DFT results

formula, symmetry, system, theory, remark, result
alpha-quartz silica, #154, "complex formed by an O-site vacancy and S incorporated on the O sublattice, charge +1, spin 1/2, about C1 symmetry, nucleus: Si with 3 O at 1.61 to 1.62 Å and 1 S at 2.10 Å, 3.45 Å from the atom with the most spin", r2SCAN on HSE06 geometries, this charge is never the stable one, net spin on the atom (in its Voronoi cell) 0.018 electrons
diamond-cubic Ge, Fd-3m, "Mn on Ge's site, at the measured lattice, charge -2, spin 5/2, about Td symmetry, nucleus: Ge with 4 Ge at 2.44 to 2.45 Å, 8.0 Å from the atom with the most spin, mean of 12 alike", PBEsol on HSE06 geometries, -, net spin on the atom (in its Voronoi cell) 0.007 electrons
4H-SiC, P63mc, "Se on C's site, 4H polytype, charge +1, spin 1/2, on the hexagonal site of C, about Cs symmetry, nucleus: C with 4 Si at 1.84 to 1.89 Å, 1.84 Å from the atom with the most spin, mean of 2 alike", r2SCAN on HSE06 geometries, -, net spin on the atom (in its Voronoi cell) 0.026 electrons
diamond cubic silicon, #227, "complex formed by a Na interstitial and substitutional Zn, charge 0, spin 1/2, about Cs symmetry, nucleus: Si with 3 Si at 2.33 to 2.40 Å, 1 Zn at 2.45 Å and 1 Na at 2.73 Å, 4.02 Å from the atom with the most spin, mean of 2 alike", DD-PBE0 on HSE06 geometries, probably depends on the cell's size, net spin on the atom (in its Voronoi cell) 0.028 electrons
monoclinic zirconium dioxide, -, "Hg incorporated on the Zr sublattice, charge -1, spin 1/2, about C1 symmetry, nucleus: Hg with 6 O at 2.12 to 2.43 Å, part of the defect, 2.2 Å from the atom with the most spin", DD-PBE0 on HSE06 geometries, this charge is never the stable one, net spin on the atom (in its Voronoi cell) 0.195 electrons
HfZrO₄ (HZO), #7, "complex formed by Ti incorporated on the Hf sublattice and C incorporated on the O sublattice, polar orthorhombic phase, Hf and Zr in alternate (001) planes, charge -1, spin 1/2, on the O site with 2 Hf and 1 Zr at a mean 2.11 Å, about C1 symmetry, nucleus: Ti with 1 C at 1.90 Å and 6 O at 2.06 to 2.42 Å, part of the defect, 1.9 Å from the atom with the most spin", HSE06, this charge is never the stable one, net spin on the atom (in its Voronoi cell) 0.089 electrons; net s spin on the atom (in its PAW sphere) 0.001 electrons; net p spin on the atom (in its PAW sphere) 0.003 electrons; net d spin on the atom (in its PAW sphere) 0.080 electrons
zinc-blende SiGe, F-43m, "Sn on Ge's site next to a vacancy of Si, an ordered alloy, charge -1, spin 1/2, about Cs symmetry, nucleus: Ge with 3 Si at 2.39 to 2.45 Å and 1 Sn at 3.02 Å, with the most spin, mean of 2 alike", r2SCAN on HSE06 geometries, sensitive to the k-mesh, net spin on the atom (in its Voronoi cell) 0.170 electrons
β-silicon nitride, -, "complex formed by P incorporated on the Si sublattice and Hf incorporated on the Si sublattice, charge 0, spin 1/2, about C1 symmetry, nucleus: Hf with 5 N at 1.99 to 2.71 Å, part of the defect and with the most spin", HSE06, this charge is never the stable one, net spin on the atom (in its Voronoi cell) 0.375 electrons; net s spin on the atom (in its PAW sphere) 0.004 electrons; net p spin on the atom (in its PAW sphere) 0.009 electrons; net d spin on the atom (in its PAW sphere) 0.288 electrons
3C-gallium phosphide, -, "Os incorporated on the Ga sublattice, charge 0, spin 1/2, about C3v symmetry, nucleus: Os with 4 P at 2.27 to 2.30 Å, part of the defect and with the most spin", r2SCAN on HSE06 geometries, -, net spin on the atom (in its Voronoi cell) 0.437 electrons
diamond (carbon), -, "substitutional Mo, charge 0, spin 1, about Td symmetry, nucleus: Mo with 12 C at 1.86 to 2.59 Å, part of the defect and with the most spin", DD-PBE0 on HSE06 geometries, -, net spin on the atom (in its Voronoi cell) 1.452 electrons
monoclinic hafnia, #14, "complex formed by a H interstitial and Y incorporated on the Hf sublattice, charge -1, spin 1/2, about C1 symmetry, nucleus: Hf with 7 O at 2.05 to 2.23 Å, 3.34 Å from the atom with the most spin", r2SCAN on HSE06 geometries, this charge is never the stable one, net spin on the atom (in its Voronoi cell) 0.035 electrons
β-gallium(III) oxide, -, "complex formed by Ti incorporated on the Ga sublattice and Be incorporated on the Ga sublattice, charge +1, spin 1/2, on the Ga site with 4 O at a mean 1.84 Å and the Ga site with 6 O at a mean 2.00 Å, about Cs symmetry, nucleus: Ti with 6 O at 1.87 to 2.10 Å, part of the defect, 3.51 Å from the atom with the most spin", PBEsol on HSE06 geometries, -, net spin on the atom (in its Voronoi cell) -0.002 electrons
alpha-Al2O3, R-3c, "Hf on Al's site next to La on Al's site, charge 0, spin 1/2, about C3 symmetry, nucleus: La with 9 O at 2.16 to 2.98 Å, part of the defect, 3.0 Å from the atom with the most spin", r2SCAN on HSE06 geometries, -, net spin on the atom (in its Voronoi cell) 0.170 electrons
hexagonal lanthana, #164, "Co incorporated on the La sublattice, charge -2, spin 1, about C1 symmetry, nucleus: La with 7 O at 2.38 to 2.76 Å, 4.78 Å from the atom with the most spin", r2SCAN on HSE06 geometries, -, net spin on the atom (in its Voronoi cell) 0.002 electrons
rutile (titanium dioxide), -, "Mo incorporated on the Ti sublattice, charge +1, spin 1/2, about Cs symmetry, nucleus: Ti with 6 O at 1.91 to 2.02 Å, 2.99 Å from the atom with the most spin, mean of 2 alike", HSE06, its structure isn't quite that of the measured centre, net spin on the atom (in its Voronoi cell) 0.010 electrons; net s spin on the atom (in its PAW sphere) 0.003 electrons; net p spin on the atom (in its PAW sphere) 0.001 electrons; net d spin on the atom (in its PAW sphere) 0.007 electrons
wurtzite aluminum nitride, #186, "complex formed by Zr incorporated on the Al sublattice and Ti incorporated on the Al sublattice, charge 0, spin 1, about Cs symmetry, nucleus: Ti with 4 N at 1.99 to 2.10 Å, part of the defect and with the most spin", HSE06, the ground state is unsure, net spin on the atom (in its Voronoi cell) 1.097 electrons; net s spin on the atom (in its PAW sphere) 0.009 electrons; net p spin on the atom (in its PAW sphere) 0.029 electrons; net d spin on the atom (in its PAW sphere) 0.935 electrons